DFT results

formula & symmetry & case & method & CBM depth below vacuum [eV] \\
\hline
Gd(NO$_3$)(OH)$_2$ & P2$_1$, #4 & (10$\bar{1}$) surface, terminated by 2 O, with H beneath, from the bulk band edges & HSE06 & 2.53 \\
SrB$_2$S$_4$ & P2$_1$/c, #14 & (120) surface, terminated by 2 S, with SrS beneath, from the bulk band edges & r2SCAN & 2.49 \\
Sr3SiO5 & P4/ncc & (001) surface, ending in half a plane of Sr over O, from the bulk band edges & r2SCAN & -2.50 \\
MgAu$_2$F$_8$ & P2$_1$/c, #14 & (010) surface, F-terminated, with AuF$_2$ (out of AuF$_3$), F (out of AuF$_3$) and Mg beneath, from the bulk band edges & HSE06 & 5.73 \\
Ba$_2$CaSi$_2$O$_6$ & R$\bar{3}$m, #166 & (01$\bar{1}$5) surface, BaO-terminated, with SiO$_2$ beneath, from the bulk band edges & r2SCAN & 1.24 \\
K$_2$FeP$_2$O$_7$ & P$\bar{4}$2$_1$m, #113 & (101) surface, terminated by half a layer of O, with K, half a layer of O and PO beneath, from the bulk band edges & r2SCAN+U & 1.47 \\
alpha-selenium(IV) oxide & - & (110) surface, terminated by half a layer of O, with half a layer of Se, half a layer of O, half a layer of Se, 2 O, half a layer of O and Se beneath, from the bulk band edges & r2SCAN+rVV10 & 4.47 \\
BiRhS & P2$_1$3, #198 & (210) surface, Rh-terminated, with Bi$_2$S$_2$ beneath, from the bulk band edges & HSE06 & 4.08 \\
LaFeN2 & P3121 & (10-10) surface, ending in N over LaFe, from the bulk band edges & r2SCAN & 2.50 \\
BaPt$_4$As$_6$ & C2/c, #15 & (11$\bar{1}$) surface, terminated by half a layer of Ba, with As beneath, from the bulk band edges & r2SCAN & 3.75 \\
KCu$_2$VS$_4$ & Ama2, #40 & (010) surface, S-terminated, with K beneath, from the bulk band edges & HSE06 & 2.93 \\
Bi$_3$O$_2$S$_3$ & I4/mmm, #139 & (116) surface, Bi$_2$S-terminated, with Bi beneath, from the bulk band edges & HSE06 & 3.95 \\